Calculated properties

Task: estimate the HISS result for a pair made of a substitutional P impurity at the C site and interstitial C (P_{C}–C_{i}) in 4H-CSi (k-type C site, M = 1 μB (q = +2), M = 0 μB (q = +1), metastable structure at q = +1) (remark: the pair isn't bound at some charges; such values missed their lab check).
Answer: photon energy of vertical emission on electron capture at charge +2, if radiative 1.70 eV, vertical photoionization energy for electron emission from charge state +1 2.78 eV, Eem for hole capture at q = +1 (vertical, if radiative) 0.90 eV and vertical optical ionization energy, hole to the valence band, initial charge state +2 1.98 eV

Task: estimate the r²SCAN+rVV10 result for a gain peak (mostly the C-N stretch of N bonded to C and Mo) in the infrared difference spectrum (after less before, reacting groups only, field normal to the surface, 20 cm-1 line width) of the step N-H* + Mo(NtBu)2(NMe2)2 → N-Mo(NtBu)2(NMe2)* + HNMe2 on β-Si3N4(0001) with 6.0 NH2/nm² and 6.0 NH/nm² (cell covering 1.5 square nanometres) (remark: not checked against measurements; the product may have lower forms).
Answer: gain in integrated IR intensity per cell, taken as that of one line of matching height 54 km/mol

Task: estimate the PBE0-D3(BJ)/SMD//B3LYP-D4 result for Ge–Ge bond cleavage by water in the Ge cluster model Ge(GeH3)(OH)2-GeH3 in the aqueous phase (in pure water, 2 extra waters treated explicitly, direct reaction without adduct formation, not the most favorable pathway found) (remark: this method missed its lab check; ωB97M-V's barriers for Ge and SiGe are far above those from measured etch rates).
Answer: Δ‡G at 25 °C (greatest increase from the reactants or any preceding local minimum) 144.0 kJ/mol

Task: estimate the r²SCAN+rVV10 result for Si(OEt)4 adsorbed on Ge(100)-(2×1), with one OH and one H on each dimer, and every OH on the same side of the row (coverage 0.78 per nm², intact) (remark: not checked against measurements).
Answer: Ead (negative values indicate attraction to the surface) -1.04 eV

Q: What does ωB97M-V//ωB97X-D3(BJ) give for the ligand redistribution NbF5(g) + In(CH3)3(g) → Nb(CH3)F4(g) + In(CH3)2F(g) (remark: not checked against measurements)?
A: The heat of reaction ΔH at 298 K is 38.8 kJ/mol, the Gibbs free energy of reaction at 100 °C and 1 bar is 36.5 kJ/mol, the Gibbs free energy of reaction at 200 °C and 1 bar is 35.7 kJ/mol, the Gibbs free energy of reaction at 300 °C and 1 bar is 34.9 kJ/mol and the Gibbs free energy of reaction at 400 °C and 1 bar is 34.0 kJ/mol.

Task: estimate the CCSD(T)//ωB97X-D3(BJ) result for dissociative electron ionisation of an isolated FeCl(CO)3 molecule into FeCl(CO)2⁺, neutral CO and 2 outgoing electrons (remark: not checked against measurements; a large triples correction; a ground state's spin is unsure).
Answer: 0 K thermochemical threshold energy 8.67 eV

Task: estimate the PBEsol on r²SCAN geometries result for amorphous TiN with one added Mg atom (relaxed from the largest voids, site-averaged) (remark: the same calculation in r2SCAN missed its lab check; a learned potential made the glass; an estimate, as the glass settled further at some sites; single hops understate the barrier to diffusion).
Answer: dissolution energy at the saddle point of the lowest-barrier hop, relative to bulk Mg 1.63 eV

Q: What does DFT (r2SCAN) give for polar orthorhombic (Pca21) HfO2 with Sc on 3.12% of the cation sites and H on 1.56% of the anion sites (stress-free, one quasi-random Hf31ScO63H cell, uniform polarization reversal with oxygen crossing the cation planes, through Pbcm) (remark: the same calculation in r2SCAN+rVV10 missed its lab check; real films switch at far lower fields)?
A: The intrinsic coercive field from max. dE/dP along the path, forward switching is 17.9 MV/cm and the intrinsic coercive field from the maximum slope of the switching path, backward is 18.0 MV/cm.

Task: estimate the HISS result for a pair made of a substitutional Ca impurity at the Ga site and a vacancy on the Ga sublattice (Ca_{Ga}–V_{Ga}) in beta-Ga2O3 [C2/m] (at Ga sites with 4 O neighbors (average 1.84 Å) and 6 O neighbors (average 2.00 Å), spin moment 0 μB in the -2 charge state and 1 μB in the -3 charge state, with the -2 charge state in a metastable structure) (remark: one charge is never the lowest (negative U); may be a broken-symmetry spin state; the pair isn't bound at some charges; an unsure charge correction; this method missed its lab check).
Answer: (3−/2−) charge transition level above the VBM 2.29 eV and (3−/2−) charge transition level below the CBM 3.10 eV

Q: What does hybrid DFT (HSE06) give for Al_In-F complex near the a-HfO2/a-In2O3 interface (0.3 Å from interface 1 on the amorphous In2O3 side) (remark: one site in one model; the passivant doesn't stay bonded at the defect; not checked against measurements)?
A: The reaction energy of passivation with F2 as the atomic reservoir, EF at midgap of amorphous In2O3 (negative if exothermic) is -1.11 eV and the ΔE of the reaction defect + HF → passivated defect + 1/2 H2 at EF = midgap of amorphous In2O3 (ΔE < 0 exothermic) is 1.80 eV.

Q: What does r²SCAN molecular dynamics give for the recoil ejection of N from the surface of GaN (0001) bearing three F atoms for each four Ga atoms of the top layer (single trajectory, N bonded to 4 Ga atoms of the slab and 2.34 Å lower than the highest atom, given 11.44 eV of kinetic energy along the outward normal, 1.05 nm² supercell, T = 0 K)?
A: The N restoring force (t = 56.39 fs) is 0.29 eV/Å and the N restoring force (t = 71.01 fs) is 0.21 eV/Å.

Q: What does rev-vdW-DF2 give for NO adsorbed on the (100) facet of NiAl with Al as the terminating layer?
A: The ZPE change on adsorption is 0.04 eV, the total net Bader charge summed over the adsorbate atoms is -2.46 e, the ΔΦ_ads at an area of 1.0 nm² per adsorbate is 0.21 eV and the maximum harmonic vibrational wavenumber of the adsorbate is 563 cm-1.

Task: estimate the G0W0@ωB97X-D3(BJ)//ωB97X-D3(BJ) result for gaseous MnCp(C2Me2)(CO) (name: (2-butyne)(carbonyl)(cyclopentadienyl)manganese) (remark: not checked against measurements; a ground state's spin is unsure).
Answer: binding energy of occupied level 31, counted from the highest, with levels of like energy grouped 24.8 eV, binding energy of occupied level 32, counted from the highest, with levels of like energy grouped 27.0 eV and binding energy of occupied level 33, counted from the highest, with levels of like energy grouped 33.3 eV

Q: What does r²SCAN+rVV10 give for the band of the Mo-O stretch of O bonded to Ir and Mo (one mode per cell) at the reacting site after the step MoO2Cl2 → MoOCl2* + O* on Ir(111) (clean) (cell covering 1.0 square nanometres) (remark: such values missed their lab check in r2SCAN+rVV10; the product may have lower forms)?
A: The harmonic vibrational wavenumber ν̃ is 834 cm-1.

Task: estimate the detailed balance with unit sticking on rev-vdW-DF2 result for Mo(PF3)6 adsorbed on tetragonal MoSi2(110) with mixed Mo/Si termination (remark: this method missed its lab check on binding energies).
Answer: desorption rate constant at 200 °C, log10(k/s⁻¹) 12.3, desorption rate constant at 300 °C, log10(k/s⁻¹) 13.1 and desorption rate constant at 400 °C, log10(k/s⁻¹) 13.7

Q: What does LAK on r²SCAN geometries give for an In atom (bonded to 5 O; to 6 O without the defect; 2.52 Å from the defect) at an O vacancy (charge 0; the missing O was bonded to 3 In; nearest metals In at 1.7 Å, In at 2.1 Å, In at 2.5 Å, In at 3.1 Å and In at 3.1 Å) in amorphous In-Ga-Zn-O (In:Ga:Zn = 4:1:1) (remark: such values missed their lab check, which had only other elements; a learned potential made the glass; it may ionize in a larger cell)?
A: The C_Q(¹¹⁵In) is 99 MHz.

Task: estimate the HSE06-D3(BJ)//r²SCAN+rVV10 with a ωB97M-V cluster correction result for the reaction O-SiH2(NHtBu)* + HCOOH → O-SiH2(O2CH)* + tBuNH2 (co-reactant's ligand exchange; following O-H* + SiH2(NHtBu)2 → O-SiH2(NHtBu)* + tBuNH2; the grafted Si is bonded to one O of the surface) on α-cristobalite SiO2(101) with a single-silanol surface concentration of 4.9 × 10¹⁴ cm⁻² (calculated in a cell of 1.63 square nanometers) (remark: not checked against measurements).
Answer: reactant adsorption energy (negative if bound) -0.73 eV and net energy change from isolated reactants to isolated products 0.00 eV

Q: What does DFT-PBEsol give for the band of the bend of SiH bonded to three Si (2 modes per cell) at the reacting site after the step Ge2H6(g) → Ge2H5* + H* (at two bonded surface atoms (bare Si and bare Si)) on otherwise H-covered Si(110) (1.3 nm² cell) (remark: not checked against measurements; the product may have lower forms)?
A: The infrared intensity I⊥ (per cell, field perpendicular to the surface plane) is 63 km/mol.

Q: What does harmonic transition-state theory on RPBE//rev-vdW-DF2 give for the reaction Al(CH3)3* + RuCl2(CO)3* → Al(CH3)3Cl* + RuCl(CO)3* on Al/Ru-terminated RuAl(110) (remark: only an estimate, as no saddle converged)?
A: The log10(kf/s⁻¹) at 200 °C, per site at unit coverages is -23.5, the log10(kf/s⁻¹) at 300 °C, per site at unit coverages is -17.0, the log10(kf/s⁻¹) at 400 °C, per site at unit coverages is -12.4 and the log10 of the backward rate constant in site⁻¹ s⁻¹ at 300 °C and unit coverages is -15.5.

Q: What does r²SCAN+rVV10//rev-vdW-DF2 give for the decomposition Al(C2H5)Cl2* → AlCl2* + C2H5* on θ-CuAl2(101) with Al/Cu termination (remark: this method puts whole depositions too far uphill)?
A: The reaction energy relative to isolated adsorbed species, without coadsorbate interactions is 0.16 eV.

Q: What does PBEsol on rescaled r²SCAN geometries give for cleavage along a (111) plane doped with Al at Cu sites in Cu [Fm-3m] (Al coverage 6.03 atoms nm⁻² or 1 per 3 primitive 1×1 cells, no net cell charge, cleavage through a 2.06 Å interlayer gap) (remark: the same calculation in r2SCAN missed its lab check)?
A: The segregation energy per Al atom from the bulk to the relaxed fracture surface (negative for an embrittler) is -0.26 eV and the relative change in relaxed work of separation with respect to the pure crystal is -7.8 %.

Q: What does PBEsol ΔSCF on r²SCAN+rVV10 geometries give for a Hf atom (bonded to 4 O, and to Ru of the surface) of intact adsorbed Hf(OtBu)4 on Ru(0001) (clean surface) (at a coverage of 0.63/nm²) (remark: not checked against measurements; less sure for a transition metal in a compound)?
A: The core-level Hf 4f7/2 binding-energy shift (relative to Hf bonded to 4 O in gaseous Hf(OtBu)4, after adding the adsorbate-free surface's work function) is -0.48 eV.

Task: estimate the r²SCAN+rVV10 on rescaled rev-vdW-DF2 geometries result for the Si/Ti-terminated (131) surface of C54-type TiSi2 containing one Sb-on-Ti point defect 2.8 Å deep (indexed with a < b < c, Sb off-site after relaxation) (remark: the same calculation in rev-vdW-DF2 missed its lab check on pure metals; a host atom moved far off its site).
Answer: energy change on replacing one titanium atom with antimony drawn from gaseous SbH3 less 3/2 H2, the removed atom going to solid titanium 3.47 eV and energy of segregation from the corresponding site 4.6 Å deep to this site (negative if favorable) -0.10 eV

Q: What does HISS give for a •Si≡C3 center with O added close to the SiO2/4H-SiC{0001} interface of model 3 (distance from interface 1 0.7 Å, within 4H-SiC, (0001) Si-face in contact with SiO2) (remark: one site in one model; the site was built around H, so may be tight; a lower structure may be missing; not checked against measurements)?
A: The ΔEr for passivation at EF = (Ec + Ev)/2 of 4H-SiC (atoms exchanged with O2 molecules, negative = exothermic) is -2.83 eV and the passivation reaction energy (negative if exothermic) from H2O, releasing H2 (Fermi level at mid-gap of 4H-SiC) is -0.07 eV.